Computed values

SnSi2GeO8 (Pmmm, orthorhombic) by r2SCAN (remark: doubtful: it includes the strain energy of another functional's geometry) => energy of mixing from SnSi3O8 and SnGe3O8 in the Pmmm structure 40.47 meV/atom